{"compound": "AgHgCdInS4(100) surface", "space_group": "I-4", "method": "r²SCAN+rVV10", "γ_surf [J/m²]": 0.64}
{"compound": "Sc4ZrP5", "space_group": "P63/mmc", "system": "pair: Sc Zr", "method": "PET-MAD, in a cluster expansion on structures that the potential relaxed and DFT didn't", "order–disorder temperature TOD from a cluster expansion (CE) of ML-potential energies [K]": 1090, "proportion of antisites at 1000 K predicted by a cluster expansion of machine learning interatomic potential energies [%]": 27.8, "E_ord (MLIP-CE) [meV/atom]": 23}
{"compound": "Ba2Sr2Ga5AlO12Te", "space_group": "C2", "method": "HSE", "calculated electronic band gap [eV]": 3.01}
{"compound": "La2Cu2O5", "space_group": "Pbam", "method": "r²SCAN+U", "theoretical density [g/cm3]": 7.06, "ΔE vs. competing phases [meV/atom]": 33}
{"compound": "ZrTa2S6", "space_group": "C2/m", "method": "r²SCAN+rVV10", "N(EF) [per eV per atom]": 0.463}
{"compound": "Pd5Cu2In2", "space_group": "Cmcm", "method": "r²SCAN", "theoretical density [g/cm3]": 10.80, "cohesive energy per atom [eV per atom]": 4.09, "N(EF) [per eV per atom]": 0.268}
{"compound": "Hf2Ir4InSn", "space_group": "P4/mmm", "method": "GGA-PBEsol", "bulk elastic modulus [GPa]": 227}
{"compound": "BaGe4O9(10-10) surface", "space_group": "P321", "method": "r²SCAN", "γ_surf [J/m²]": 1.22}
{"compound": "TiO2", "space_group": "C2", "method": "r²SCAN", "heat of formation [eV per atom]": -3.25, "experiment": "TiO2 (phase not stated): formation enthalpy -944.7 kJ/mol (298 K)"}
{"compound": "SrAgTeF", "space_group": "P4/nmm", "method": "r²SCAN", "shear modulus of elasticity [GPa]": 23, "Young's modulus (Y) [GPa]": 60}
{"compound": "YScAl6", "space_group": "P4/mmm", "system": "spin-orbit: if heavy", "method": "r²SCAN", "r2SCAN resistivity of a square wire of width 8 nm at 300 K, including any spin-orbit correction [μΩ-cm]": 28.2}
{"compound": "Al7B18", "space_group": "R-3m", "method": "r²SCAN", "theoretical density [g/cm3]": 2.88, "ΔE vs. competing phases [meV/atom]": 41, "cohesive energy per atom [eV per atom]": 5.48, "N(EF) [per eV per atom]": 0.16}
{"compound": "WSiO5", "space_group": "C2/c", "method": "r²SCANh", "calculated electronic band gap [eV]": 3.71}
{"compound": "YScH", "space_group": "P63/mmc", "method": "r²SCAN", "remark": "the magnetic order is undecided", "total magnetic moment per atom [Bohr magnetons per atom]": 0.24}
{"compound": "ordered Sn0.25Ge0.75O2", "space_group": "Cmmm", "system": "temperature: 300, carriers: electrons, doping: 19", "method": "AMSET in r²SCAN with spin-orbit coupling", "AMSET-calculated electron mobility μe at 300 K [cm2/V·s]": 346, "thermoelectric power from AMSET for 10¹⁹ electrons/cm³ at 300 K [μV/K]": -106, "(S²σ)_max (n-type, T = 300 K, AMSET) [μW/(cm K²)]": 3.9}
{"compound": "MgH2", "space_group": "Cmce", "method": "HSE06+D3", "calculated electronic band gap [eV]": 4.17}
{"compound": "thortveitite-type Sc2Ge2O7", "space_group": "C2/m", "system": "gap: G0W0", "method": "G0W0 from r²SCAN", "calculated G0W0 direct quasiparticle gap [eV]": 7.19}
{"compound": "LiSbO2", "space_group": "C2/c", "method": "r²SCAN+rVV10", "theoretical density [g/cm3]": 4.73, "ΔE vs. competing phases [meV/atom]": 9, "cohesive energy per atom [eV per atom]": 4.28}
{"compound": "Ba2BiNbO6", "space_group": "R-3", "method": "G0W0 from r²SCAN", "Nv*K* (electrons, G_0W_0)": 3.2, "minimum eigenvalue of the G0W0 electron effective mass tensor [m_e]": 0.50, "largest principal electron effective mass (G₀W₀) [m_e]": 0.56, "assured n-type complexity factor calculated with G0W0": 3.2, "assured conduction-band density of states effective mass in the G0W0 approximation [m_e]": 1.16}
{"compound": "CsIn(TeO3)BrCl", "space_group": "P-1", "method": "HSE", "calculated electronic band gap [eV]": 4.42}
{"compound": "Cs4HgGa2GeTe8", "space_group": "Cc", "method": "r²SCAN", "total magnetic moment per atom [Bohr magnetons per atom]": 0.00}
{"compound": "MgSn4Se5", "space_group": "I4/m", "method": "r²SCAN+rVV10", "total magnetic moment per atom [Bohr magnetons per atom]": 0.00}
{"compound": "In2TiS5", "space_group": "C2/m", "method": "r²SCAN+rVV10", "heat of formation [eV per atom]": -0.98}
{"compound": "AuBe2(100) surface", "space_group": "Fd-3m", "method": "r²SCAN", "γ_surf [J/m²]": 1.59}